Computed values

With HSE06+D3(BJ), we obtain for ordered LaSe0.25S0.75At [Cm] a computed band gap of 2.96 eV. Calculations on BeZnTe2 [P-4m2] (uniaxial [001] strain of +0.75%) with DFT-PBEsol (remark: without LO-TO splitting) yield a highest zone-center phonon frequency of 477 cm-1. With DFT-PBEsol, we obtain for CaAgBi [F-43m] a volume of 26.9 Å³/atom. Calculations on Cs2KCl3 [P-3m1] with PET-MAD-S 1.6 (machine-learned potential) yield a shear modulus (Hill average) of 7.75 GPa, a Young's modulus (Hill average) of 19.90 GPa, an elastic constant C11 of 24.16 GPa, an elastic constant C12 of 8.37 GPa, an elastic constant C13 of 12.43 GPa and an elastic constant C33 of 23.67 GPa.